DFT results

crystal  symmetry  functional  remark  ω$_{max}$(Γ) [cm-1]
ZrGaInAl  Pmmm  hybrid DFT (HSE06)  without LO-TO splitting  274